Simulation summary

According to v2-sregTM, a (111) slab of L12 Co$_3$Pd (t$_{film}$ = 4.1 Å) has a DOS near E$_F$ (about ±0.2 eV) of 0.995 states/eV per atom, a spin polarization near the Fermi level of -70.07 % and a largest atomic spin magnetic moment of 1.914 μB.